With r2SCAN+rVV10 with HSE06 band edges + a hydrogenic model with r2SCAN's band mass, we obtain for a sodium interstitial defect in B1 lead selenide (dopant-favourable growth limit, μ_Na − μ_Na(elemental) = -1.21 eV) (remark: a lower state may be missing; not checked against measurements) an E_f(q = 0, EF = E_VBM) of 1.27 eV.

Calculations on a surface Ti atom (bonded to 5 O, and to N of the adsorbate; 1.2 Å below the adsorbate-free surface's top heavy atom; one of 2 alike) beside reacted Hf(NMe2)4 (split into C6H18HfN3 (on O and Ti) and C2H6N (on Ti)) on bare TiO2 rutile (110) surface (adsorbed at an areal density of 0.87/nm²) with r2SCAN+rVV10 (remark: other products may be lower) yield a Ti-O bond length (min) of 1.91 Å, a maximum Ti–O bond length of 2.00 Å and a length of the Ti-N bond to the adsorbed species of 2.21 Å.

Calculations on a near-interfacial O vacancy in the Al2O3/InP(001) heterostructure (In-terminated substrate) (5.8 Å into the amorphous Al2O3 from interface 2, the lower cation-terminated (001) face of InP against Al2O3, at a site bonded to 3 Al) with HISS (remark: one site in one model; the same calculation in HSE06 missed its lab check) yield a thermodynamic charge-state transition energy (+1/0) from the valence band top of InP of 1.43 eV.

With one-shot HSE06 on r2SCAN+rVV10 orbitals and geometries, we obtain for a free-standing α-Al2O3(0001) slab (corundum, R-3c) with 7 cation layers (Miller indices w.r.t. a = 4.8, b = 4.8, c = 13.0 Å, 2 by 2 supercell, clean, 1 V_O and 2 Mg_Al per 78 Å², dopants in the outermost cation plane) (remark: not checked against measurements) a solution energy (taking up rock-salt MgO and giving off corundum) of 1.087 eV per Mg.

With ωB97M-V/SMD//B3LYP-D4, we obtain for Si–Ge bond cleavage in SiF3-Ge(SiH3)3 (a cluster model of SiGe) by HF2⁻ in aqueous solution (3 additional explicit water molecules, 1 M etchant, associative mechanism) (remark: this method missed its lab check; the vibrations don't confirm a saddle) an electronic energy of the first saddle point (Si–F bond formation) measured from the separated reactants of -41.8 kJ mol⁻¹.

Calculations on the recoil ejection of F from the surface of initially bare MgO(100), then modified (O replaced by 2 F: 0.7 per nm²) (kick along the outward normal to the F atom, which has 5 F-Mg bonds to the surface and lies 1.86 Å below the highest atom, 1.41 nm² cell at 0 K) with r2SCAN molecular dynamics (remark: not checked against measurements; a weaker kick sends it skimming sideways, and might free it in the end; from the kinematics of one elastic head-on hit from behind, so not a sputtering threshold) yield a kinematic minimum of the He ion energy for producing the threshold recoil of 25.5 eV, a kinematic minimum of the Ne ion energy for producing the threshold recoil of 14.7 eV, a kinematic minimum of the Ar ion energy for producing the threshold recoil of 16.8 eV, a kinematic minimum of the Kr ion energy for producing the threshold recoil of 24.3 eV, a kinematic minimum of the Xe ion energy for producing the threshold recoil of 33.1 eV and a minimum incident electron energy to transfer the threshold recoil energy of 114 keV.

Calculations on magnesium at the hafnium position neighboring a vacancy on the oxygen sublattice in ferroelectric orthorhombic hafnia (charge -1, spin 1/2, on the O site with 3 Hf at a mean 2.10 Å, about C1 symmetry, nucleus: Hf with 6 O at 2.01 to 2.23 Å, 3.56 Å from the atom with the most spin) with HSE06 hybrid DFT (remark: hardly checked against measurements for such a metal; the electron may be partly the host's own; the orbital term is left out, and may be large; the isotropic part lacks core polarization) yield a hafnium-177 hyperfine interaction tensor eigenvalue closest to zero of 88.8 MHz, an intermediate-magnitude principal value of the ¹⁷⁷Hf hyperfine tensor of 91.8 MHz and a largest-magnitude principal value of the ¹⁷⁷Hf hyperfine tensor of 122 MHz.

With B3LYP-D4/C-PCM, we obtain for the intermediate in the aqueous oxidation of the Si-C bond of Si(OH)F2-CH3 (a cluster model of a low-k organosilicate) by HO2⁻ (3 further explicit waters, etchant at 1 mol/L, multistep oxidation; at this point: adduct) a Si-C bond distance (bond to the leaving group) of 1.878 Å.

With r2SCAN meta-GGA, we obtain for a Ga atom (bonded to 4 O at 1.82 to 1.91 Å) in amorphous In-Ga oxide (In:Ga = 1:2) (defect-free, quenched sample 7) (remark: such values missed their lab check; a learned potential made the glass) a ⁷¹Ga quadrupole coupling C_Q (eQV_zz/h) of -23.0 MHz and a ηQ of 0.19.

Calculations on the reaction CH2CH* → CH2* + CH* on tetragonal MoSi2(110) with non-spin-polarized r2SCAN+rVV10//rev-vdW-DF2 (remark: the same calculation in rev-vdW-DF2 missed its lab check; these minima needn't be the lowest) yield a forward reaction barrier relative to the local minimum directly before the TS of 0.703 eV and a reverse activation barrier from the local minimum immediately after the transition state of 1.449 eV.

Calculations on the reaction O-SiCl3* + NH3 → O-SiCl2(NH2)* + HCl (co-reactant's ligand exchange; following O-H* + SiCl4 → O-SiCl3* + HCl; the grafted Si is bonded to one O of the surface) on α-cristobalite SiO2(101) with 4.9 single silanols per nm² (1.63 nm² cell) with ωB97M-V//r2SCAN+rVV10 with a CCSD(T) cluster correction (remark: r2SCAN+rVV10 missed its lab check on barriers) yield a ΔE‡ (largest minimum-to-saddle-point energy rise) of 0.66 eV and a transition-state energy relative to the separated reactants of 0.01 eV.

Calculations on a C atom (in CH3; bonded to 3 H, and to Ti of the surface; one of 2 alike) of the adsorbed product of the step AlMe2* → AlMe* + Me* (earlier: AlMe3 monomer dissociates at its bond to Me) on bare TiN (100) substrate (adsorbed at an areal density of 0.86/nm²) with r2SCAN on r2SCAN+rVV10 geometries (remark: the program warned about the relaxation's electronic state; the product may have lower forms) yield a Q_Bader of C (ground state) of -0.44 e, an atoms-in-molecules (AIM) charge on C with the core vacancy present and its charge counted of -1.21 e, a Bader electron gain ΔN of the adsorbate in response to core ionization (overestimates the transferred charge) of 0.60 and a highest minus lowest initial-state C 1s core-level shift (CLS) among like atoms of 0.06 eV.